First-principles data

formula, space group, method, remark, net magnetization [μB/atom]
Co1 Cu4 Li3 O8, "C2/m, No. 12", r²SCAN, the magnetic order is undecided, 0.1